Calculated properties

| Formula | Case | Method | Remark | Total energy difference with respect to the wurtzite phase [meV per formula unit] |
|---|---|---|---|---|
| B-doped zinc-blende GaN (8.33% of cations replaced) | zero pressure, one Ga44B4N48 SQS | DFT (PBEsol) | not checked against measurements | 9.7 |
| rock salt-type GaN:Lu (4.17% of cations) | zero pressure, one Ga46Lu2N48 SQS | DFT (PBEsol) | the same calculation in r2SCAN+rVV10 missed its lab check | 786.2 |
| AlN in the flat-layer P6_3/mmc-type hexagonal structure (planarity imposed), with Mg on 25% and Ti on 25% of cation sites | zero pressure, one Al24Mg12Ti12N48 SQS | r2SCAN meta-GGA | not checked against measurements | 25.2 |
| rock salt-type GaN:Sc (4.17% of cations) | zero pressure, one Ga46Sc2N48 SQS | r2SCAN+rVV10 | this method missed its lab check | 812.3 |
| Al0.67Sc0.33N:Mg,O (rock salt, Mg cation fraction 4.17%, O anion fraction 4.17%) | zero pressure, one Al30Sc16Mg2N46O2 SQS | r2SCAN meta-GGA | the same calculation in r2SCAN+rVV10 missed its lab check | 136.9 |
| zinc-blende-type AlN alloyed with Mg and Mo at cation fractions of 25% and 8.33%, respectively | zero pressure, one Al32Mg12Mo4N48 SQS | r2SCAN+rVV10 | not checked against measurements | 8.3 |
| GaN:Zn,O (rock salt, Zn cation fraction 4.17%, O anion fraction 4.17%) | zero pressure, one Ga46Zn2N46O2 SQS | HSE06 on r2SCAN+rVV10 geometries | the same calculation in r2SCAN+rVV10 missed its lab check | 912.5 |
| rock salt-type GaN:Sc (16.7% of cations) | zero pressure, one Ga40Sc8N48 SQS | DFT (PBEsol) | the same calculation in r2SCAN+rVV10 missed its lab check | 571.5 |
| Y-doped zinc-blende Al0.75Sc0.25N (8.33% of cations replaced) | zero pressure, one Al32Sc12Y4N48 SQS | HSE06 on r2SCAN+rVV10 geometries | not checked against measurements | 123.3 |
| rock salt ZnO with Mg on 50% of the cation sites | stress-free, one quasi-random Zn24Mg24O48 cell | DFT (PBEsol) | the same calculation in r2SCAN+rVV10 missed its lab check | -12.1 |
| zinc-blende-type AlN alloyed with Mg and Ti at cation fractions of 8.33% and 8.33%, respectively | zero pressure, one Al40Mg4Ti4N48 SQS | DFT (PBEsol) | not checked against measurements | 39.9 |
| rock salt-type GaN:B (4.17% of cations) | zero pressure, one Ga46B2N48 SQS | DFT-LDA | the same calculation in r2SCAN+rVV10 missed its lab check | 874.3 |
| Lu-doped zinc-blende Al0.75Sc0.25N (8.33% of cations replaced) | zero pressure, one Al32Sc12Lu4N48 SQS | r2SCAN meta-GGA | not checked against measurements | 117.2 |
| layered hexagonal (held flat) Al0.67Sc0.33N with Ca on 4.17% of the cation sites and Si on 4.17% of the cation sites | stress-free, one quasi-random Al28Sc16Si2Ca2N48 cell | DFT-LDA | not checked against measurements | 41.1 |
| layered hexagonal (held flat) GaN with Sb on 4.17% of the cation sites | stress-free, one quasi-random Ga46Sb2N48 cell | HSE06 on r2SCAN+rVV10 geometries | not checked against measurements | 484.2 |
| rock salt AlN with Zn on 16.7% of the cation sites and Ta on 8.33% of the cation sites | stress-free, one quasi-random Al36Zn8Ta4N48 cell | DFT (PBEsol) | the same calculation in r2SCAN+rVV10 missed its lab check | 251.7 |